Simulation summary

LAK on r2SCAN geometries run on amorphous form of InGaZnO4, Zn atom (bonded to 4 O; 3.42 Å from the defect) at an O vacancy holding one H (charge +1; as H on metal; the missing O was bonded to 2 In, 1 Ga and 1 Zn; nearest metals Ga at 2.0 Å, In at 2.3 Å, Zn at 2.3 Å, In at 2.4 Å and Zn at 3.3 Å) (remark: such values missed their lab check; a learned potential made the glass) finished: C_Q (e²qQ/h) of ⁶⁷Zn = 20.5 MHz
HSE06-D3(BJ)//r2SCAN+rVV10 run on Si(110), with one H on each top Si atom, etch step (*Si)(*SiH)2SiH + HF(g) → (*SiH)2SiHF + *SiH (HF breaking the Si-Si back bond), 1.25 nm² cell (remark: its k-points omit Γ, so the gap may be too wide) finished: calculated initial thin-slab band gap including surface states = 2.51 eV, vacuum-referenced highest occupied eigenvalue of the slab prior to the step = -5.54 eV, E_LUMO − E_vac of the slab before reaction = -3.03 eV, calculated electronic band gap of the thin slab in the transition structure, with surface states included = 2.39 eV, calculated electronic gap of the thin slab model with surface-bound products, counting surface states = 2.54 eV
CCSD(T) with measured sublimation enthalpies and rev-vdW-DF2's formation energy of the solid run on reaction 3 Mo(C6H6)2(g) + SiH3N(CH3)2(g) → Mo3Si(s) + 6 C6H6(g) + CH3NCH2(g) + 2 H2(g) finished: reaction enthalpy ΔH at T = 298 K = -5.08 eV
rev-vdW-DF2 run on Ti(NH)Cl* → Ti(NH)* + Cl* on N/Ti-terminated TiN(100) finished: Ti-Cl separation at the saddle point for the dissociating bond = 3.84 Å, magnitude of the TS imaginary frequency with the slab atoms held fixed = 61 cm⁻¹, net Bader charge of the adsorbate at the transition state = -0.55 e, zero-point energy contribution to the forward activation barrier = -0.03 eV
r2SCAN+rVV10//rev-vdW-DF2 run on breakdown of Al(CH3)Cl2 already adsorbed on Al/Ir-terminated IrAl(110) into AlCl2* and CH3* (remark: this method puts whole depositions too far uphill) finished: energy change of the surface reaction, each species adsorbed on its own = -0.20 eV
rev-vdW-DF2 run on NH2-covered Ru(0001), cell cross-section 1.02 nm^2 finished: E_f per adsorbate at 13.8 nm⁻² (average, referenced to NH3(g) and H2(g)) = -0.05 eV, E_f per adsorbate at 15.7 nm⁻² (average, referenced to NH3(g) and H2(g)) = 0.31 eV
r2SCAN ΔSCF on r2SCAN+rVV10 geometries run on clean Ge(100)-p(2×2) surface with asymmetric dimers, O atom (in O2; bonded to O, and to Ge of the surface; one of 2 alike) of reacted O3 (split into O (on Ge) and O2 (on Ge)), adsorbate coverage of 0.78 per nm² (remark: not checked against measurements; other products may be lower; less sure, as electrons probably drifted into a level that the hole pulls down) finished: O 1s XPS chemical shift referenced to the O-bonded O atom of gas-phase O3 = -5.65 eV, O 1s final-state shift with respect to O bound to O in gas-phase O3 = -3.69 eV
r²SCAN run on fluorite CoSi2(110) with a flat, clean surface, p(1×1) cell (remark: the bare face reconstructs in a wider cell) finished: change in the topmost interlayer distance, relative to its unrelaxed value = -2.4 %
LAK on r2SCAN geometries run on a-In-Zn-O (cation ratio In:Zn = 1:5), Zn atom (neighbours O at 1.95, 1.99 and 2.01 Å; H at 1.63 Å; nearest metal Zn at 2.81 Å; 1.63 Å from the defect) at an O vacancy holding one H (charge -1; as H on metal; the missing O was bonded to 4 Zn; nearest metals Zn at 1.8 Å, Zn at 1.9 Å, Zn at 2.2 Å, Zn at 2.8 Å and Zn at 3.4 Å) (remark: such values missed their lab check; a learned potential made the glass; it may ionize in a larger cell; metals trap two of the electrons, and in HSE06 such forms are almost never as stable as charge +1) finished: C_Q (e²qQ/h) of ⁶⁷Zn = -14.4 MHz, η (EFG) = 0.45
scalar-relativistic r2SCAN run on an isolated pair of neutral Si and In atoms, lowest electronic state found, the interaction energy over the bare nuclei's repulsion (remark: not checked against measurements) finished: Coulomb screening factor for atoms 2 Å apart = -2.51e-05, Coulomb screening factor for atoms 2.2 Å apart = -0.000374
r2SCAN on r2SCAN+rVV10 geometries run on amorphous Al2O3 network, reaction Al-O + H2 → Al-H + H-O of one molecule with one Al-O bond, single site chosen for a low-energy TS and product: bond length 1.83 Å, Al under attack bound to 5 O, departing O bound to 3 Al with angles of 118° and 148° to that bond (remark: barely checked against measurements; a learned potential made the glass; other bonds change too; probably about 0.2 eV too low, to judge by coupled cluster on molecules; the search is unsure in glasses with a metal; includes a lasting rearrangement of the glass) finished: barrier height ΔE‡ relative to the infinitely separated molecule and glass = 0.66 eV
ωB97M(2)//PBE0-D3(BJ) run on the gas-phase reaction AlH2(NEt2) → AlH2 + NEt2 (remark: not checked against measurements) finished: bond dissociation enthalpy at 298 K = 399.5 kJ/mol
LAK on r2SCAN geometries run on amorphous In-Ga-Zn-O (In:Ga:Zn = 2:1:3), In atom (neighbours O at 2.13, 2.14, 2.18 and 2.20 Å; nearest metal Zn at 3.16 Å; 2.08 Å from the defect) with the most spin in its sphere at an O vacancy (charge +1; the missing O was bonded to 2 In and 2 Zn; nearest metals Zn at 2.0 Å, In at 2.1 Å, In at 2.4 Å, Zn at 2.8 Å and In at 3.4 Å) (remark: not checked against measurements; a learned potential made the glass; it may ionize in a larger cell; the isotropic part lacks core polarization; this form is never the stable one in HSE06) finished: isotropic ¹¹⁵In HFCC = 4092 MHz, ¹¹⁵In A-tensor principal value (smallest by absolute value) = 4021 MHz, ¹¹⁵In A-tensor principal value (middle by absolute value) = 4027 MHz, principal ¹¹⁵In hyperfine coupling constant of greatest magnitude = 4228 MHz
ωB97M-V/SMD//B3LYP-D4 run on first transition state in the aqueous cleavage of the Ti-O bond of Ti(OH)3-OSi(OH)3 (a cluster model of a silicate of Ti) by HF, 3 further explicit waters, etchant at 1 mol/L, a path on which the metal first binds the new group; at this point: Ti-F forms and H transfer finished: Ti-O WBO (bond to leaving group) = 0.84, IAO atomic charge at the Ti centre = 1.53 e, leaving-oxygen IAO charge = -0.92 e, Wiberg bond order of the Ti–F bond being formed = 0.03
r²SCAN run on HfO2, recoiling O atom, monoclinic baddeleyite structure, axes a < b < c, β = 99°, bonded to 3 Hf, 192-atom cell at 0 K, kicked about 3° off the line of one of its bonds, towards that neighbour, 3° from pointing at a bonded neighbour, 68° from the c axis, on a line that passes 0.1 Å from the Hf atom 2.0 Å ahead, one trajectory after a recoil of 35.7 eV (remark: not checked against measurements; the pseudopotentials are a few % off in the closest collision) finished: trajectory's peak potential energy above that of the defect-free crystal = 32.86 eV
r²SCAN run on Al2Ti (space group Cmmm), interstitial N, with the a axis shorter than b finished: relaxation volume V_rel calculated with a supercell of 216 lattice sites = 3.4 Å3, nearest defect atom–Al distance = 1.99 Å, Bader charge of the N defect atom = -2.47 e
ωB97M-V//ωB97X-D3(BJ) run on unimolecular gas-phase decomposition of Ni(CO)2 to Ni(CO) + CO (remark: not checked against measurements) finished: dissociation energy at 0 K = 1.70 eV
ωB97M-V/SMD//B3LYP-D4 with no outer waters run on aqueous [Pd(OH)4]²⁻, square planar, singlet finished: highest occupied orbital eigenvalue ε_H = -8.207 eV, lowest unoccupied molecular orbital (LUMO) energy (state may be diffuse) = 0.993 eV, continuum solvation energy = -947.9 kJ/mol, total dipole moment (COM origin) = 0.05 D
HSE06 (partly with r2SCAN force constants) + T-matrix and Boltzmann transport run on MgO, point defect N_i, defects of charge -1 at 1×10²⁰ cm⁻³, 300 K, single-mode relaxation time approximation, no scattering by free electrons or holes (remark: the same calculation in r2SCAN missed its lab check on dopants that give free carriers; the defect's scattering is probably a little low) finished: upper cutoff frequency for 50% of the cumulative phonon thermal conductivity = 5.6 THz, phonon mean free path Λ corresponding to a normalized cumulative thermal conductivity of 50% = 32 nm
r2SCAN+rVV10 run on adsorbate-free rutile-type TiO2(110), reaction Ti(CH3COO)* + CH3COOH(g) → Ti(CH3COO)2* + H* (on O) at a top Ti atom (originally bonded to 5 O), 1.15 nm^2 surface supercell (remark: not checked against measurements; a state may be metastable; sensitive to the slab's thickness) finished: reaction energy of the ligand's uptake = -0.87 eV
RPBE run on h-BN (space group P63/mmc), vacancy of B next to interstitial H, at the measured lattice, charge -2, C1 symmetry (remark: the structure may be metastable in r2SCAN) finished: H-N bond distance at the defect site = 1.069 Å, d(H···N) from the defect H to the closest acceptor it faces = 1.619 Å
RPBE run on diffusion of the interstitial O along the Σ3 (111)[1-10] symmetric tilt grain boundary in CsCl-type NiAl (remark: not checked against measurements) finished: energy of the defect at the boundary minus that of the same defect in bulk NiAl = -1.20 eV
a collision-limit estimate on r2SCAN-D4//PBE0-D3(BJ) run on gas-phase reaction [Mg(SiMe3)2]2 → 2 Mg(SiMe3)2 (remark: not checked against measurements) finished: upper-limit estimate of log10(k_∞ / s⁻¹) at T = 200 °C = 9.6, upper-limit estimate of log10(k_∞ / s⁻¹) at T = 300 °C = 11.4, upper-limit estimate of log10(k_∞ / s⁻¹) at T = 400 °C = 12.6
r2SCAN-D4//ωB97X-D3(BJ) run on gaseous Mg(OMe)2, name: dimethoxomagnesium (remark: not checked against measurements) finished: vertical IE = 8.54 eV, adiabatic IE = 8.58 eV, EA_ad = 0.50 eV, anion vertical electron detachment energy (VEDE) = 1.31 eV